[PBEsol on HSE06 geometries] alpha-quartz SiO2, Ga–N complex (Ga_Si–N_O), charge 0, spin 1, about C1 symmetry, nucleus: O with 1 Si at 1.59 Å and 1 Ga at 1.77 Å, 2.8 Å from the atom with the most spin: ¹⁷O isotropic hyperfine coupling constant = -5.86 MHz, electron–nuclear dipolar coupling constant T for ¹⁷O (A∥ = A_iso + 2T) = -6.55 MHz, e²qQ/h for ¹⁷O = -4.52 MHz, spin density integrated over the atom's Voronoi cell = 0.081 electrons
[ωB97X-D3(BJ)] gaseous HfH2⁻, doublet, anion of: hafnium dihydride: q_Hirshfeld(Hf) = -0.43 e, net charge on each H atom from Hirshfeld population analysis = -0.28 e, Hirshfeld Nα − Nβ for the Hf atom = 0.99, Hirshfeld spin population per H atom = 0.01
[a mean-field microkinetic model on RPBE//rev-vdW-DF2 (worse than guessing on published processes)] thermal ALD of Mo3Si on Si-terminated Mo3Si(110) using MoBr4 and then Si2H6, doses: 10 Pa for 2 s then 100 Pa for 10 s, with 5 s purges (remark: this model missed its lab check; growth from the precursor alone may be false; some by-products' volatility is assumed; self-limited growth, off the film's composition; the amount may depend on the film's assumed reach): net GPC (Mo, 200 °C) = 8.7 atoms/nm², net GPC (Si, 200 °C) = 17 atoms/nm², net GPC (Mo, 300 °C) = 9.9 atoms/nm², net GPC (Si, 300 °C) = 20 atoms/nm², net GPC (Mo, 400 °C) = 8.8 atoms/nm², net GPC (Si, 400 °C) = 18 atoms/nm²
[optB88-vdW//r2SCAN+rVV10] Ru(0001) (clean surface), NH3 adsorbed on a full inhibitor layer of acetic acid (bound by AcOH → C2H3O2* + ½ H2; 7.6 per nm²), 1.57 nm² supercell (remark: r2SCAN+rVV10 missed its lab check on layers' densities and losses; includes a rearrangement of the surface): molecular ΔE_ads (negative for binding) = -0.35 eV
[harmonic transition-state theory on RPBE//rev-vdW-DF2] the reaction B2* → 2 B* on Si-terminated MnP-type RhSi(011) (axes b < a < c) (remark: the saddle has no imaginary mode on a rigid slab): log10(k1/s⁻¹), forward step, T = 200 °C = -0.6, log10(k1/s⁻¹), forward step, T = 300 °C = 1.8, log10(k1/s⁻¹), forward step, T = 400 °C = 3.5, log10 of the reverse rate coefficient in s⁻¹ per surface site at 300 °C, for unit coverages of the reacting species = 8.9
[RPBE//rev-vdW-DF2] decomposition of adsorbed C2H5 to adsorbed CH3 and adsorbed CH2 on the Cu(111) surface: activation energy from the adsorbed reactant = 1.67 eV
[HSE06 on r2SCAN geometries] Si-doped In2O3 (Ia-3, 9.5×10²⁰ cm⁻³, 3.12% of In sites substituted), periodically repeated neutral dopants, site with 6 O neighbors and point symmetry -3, r2SCAN lattice constants of the pristine host, no SOC (remark: not checked against measurements; another form is close in energy, and other methods may prefer it): doped-to-undoped band velocity ratio at the Fermi surface, corrected for supercell band folding = 1, Bloch character of the unfolded band at the Fermi energy = 97 %, Si character of the band at the Fermi surface = 0.9 %, pre-doping band weight on the replaced atom at EF = 1.7 %
[ωB97M-V/C-PCM//B3LYP-D4] Ge-Si bond oxidation in an aqueous medium with HO2⁻ as the oxidant (SiGe represented by a Ge(GeH3)(SiH3)(OH)-SiH3 cluster), explicit solvation by 3 extra waters, 1 molar etchant, oxidation in more than one elementary step (remark: this method missed its lab check; ωB97M-V's barriers for Ge and SiGe are far above those from measured etch rates): activation free energy at 25 °C (largest rise from the reactants or any earlier minimum) = 45.6 kJ mol⁻¹, log₁₀(k_TST/s⁻¹) per bond (25 °C, [etchant] = 1 M) = 4.8